First-principles data

HfN in Fm-3m, No. 225, C$_\text{i}$ defect, ground-state site, kick-out geometry with C on the N site, C neighbors: 6 Hf and 1 N, matrix N shifted off-lattice
functional: r²SCAN
C Bader charge: -1.98 e
Bader atomic volume of carbon: 12.2 Å^3

OH,H-co-terminated Si(100)-(2×1), one OH and one H per dimer, with same-side placement of every OH in the row, etch step (*Si)2(*SiH)Si(OH) + HBr(g) → (*Si)2SiBr(OH) + *SiH2 (HBr breaking the Si-Si dimer bond), 1.18 nm² surface cell
functional: rev-vdW-DF2//r2SCAN+rVV10
remark: not checked against measurements; a proton is already shared or passed in the adsorbed state; the surface is metastable, as it has a lower form
ΔE$_{ads}$ before reaction (negative if bound): -0.48 eV